{"formula": "SrCu6Ga4 intermetallic", "sg": "No. 187", "xc": "DFT (r2SCAN)", "ΔHf [eV atom⁻¹]": -0.17}
{"formula": "HfFeIrSn", "sg": "F-43m", "xc": "DFT (r2SCAN)", "ΔHf [eV atom⁻¹]": -0.46}
{"formula": "LaAuS2 (lanthanum gold sulfide)", "sg": "No. 11", "xc": "r2SCAN+rVV10", "ΔHf [eV atom⁻¹]": -1.50}
{"formula": "Y2Pt5Ga4 intermetallic", "sg": "No. 69", "xc": "DFT (r2SCAN)", "ΔHf [eV atom⁻¹]": -0.93}
{"formula": "KYTe2O6", "sg": "No. 62", "xc": "DFT (r2SCAN)", "ΔHf [eV atom⁻¹]": -2.04}
{"formula": "YMg6Ag6 intermetallic", "sg": "No. 71", "xc": "DFT (r2SCAN)", "ΔHf [eV atom⁻¹]": -0.17}
{"formula": "CsFeScF6 (cesium iron scandium fluoride)", "sg": "No. 5", "xc": "r2SCAN+U", "ΔHf [eV atom⁻¹]": -3.42}
{"formula": "KLiTlCl3 (potassium lithium thallium chloride)", "sg": "No. 11", "xc": "r2SCAN+rVV10", "ΔHf [eV atom⁻¹]": -1.83}
{"formula": "TiFe3Rh4", "sg": "P4/mmm", "xc": "DFT (r2SCAN)", "ΔHf [eV atom⁻¹]": -0.38}
{"formula": "Ti6IrTe2", "sg": "P-62m", "xc": "DFT (r2SCAN)", "ΔHf [eV atom⁻¹]": -0.59}
{"formula": "La2Au2In intermetallic", "sg": "No. 127", "xc": "DFT (r2SCAN)", "ΔHf [eV atom⁻¹]": -0.90}
{"formula": "K2NaVI6 (potassium sodium vanadium iodide)", "sg": "No. 148", "xc": "r2SCAN+U+rVV10", "ΔHf [eV atom⁻¹]": -1.16}
{"formula": "Li2CaZnF6", "sg": "R3", "xc": "DFT (r2SCAN)", "ΔHf [eV atom⁻¹]": -3.27}
{"formula": "Cu5MgCl12 (copper magnesium chloride)", "sg": "No. 12", "xc": "r2SCAN+U+rVV10", "ΔHf [eV atom⁻¹]": -0.97}
{"formula": "Au3AlBi intermetallic", "sg": "No. 2", "xc": "DFT (r2SCAN)", "ΔHf [eV atom⁻¹]": -0.10}
{"formula": "Fe5Rh2Pt5", "sg": "C2/m", "xc": "DFT (r2SCAN)", "ΔHf [eV atom⁻¹]": -0.21}
{"formula": "RbCuF4 (rubidium copper fluoride)", "sg": "No. 14", "xc": "DFT (r2SCAN)", "ΔHf [eV atom⁻¹]": -2.16}
{"formula": "Ba2PdAu6Si", "sg": "R-3m", "xc": "DFT (r2SCAN)", "ΔHf [eV atom⁻¹]": -0.57}
{"formula": "Hf3Rh2Pd2 intermetallic", "sg": "No. 12", "xc": "DFT (r2SCAN)", "ΔHf [eV atom⁻¹]": -0.80}
{"formula": "Na5ReN4 (sodium rhenium nitride)", "sg": "No. 59", "xc": "DFT (r2SCAN)", "ΔHf [eV atom⁻¹]": -0.44}
{"formula": "Na2NiNpO6 (sodium nickel neptunium oxide)", "sg": "No. 139", "xc": "r2SCAN+U", "ΔHf [eV atom⁻¹]": -2.06}
{"formula": "AgNiSe2 (silver nickel selenide)", "sg": "No. 166", "xc": "DFT (r2SCAN)", "ΔHf [eV atom⁻¹]": -0.21}
{"formula": "Mn3Fe intermetallic", "sg": "No. 139", "xc": "DFT (r2SCAN)", "ΔHf [eV atom⁻¹]": 0.06}
{"formula": "C13H9FN2O4", "sg": "No. 4", "xc": "r2SCAN+rVV10", "ΔHf [eV atom⁻¹]": -0.37}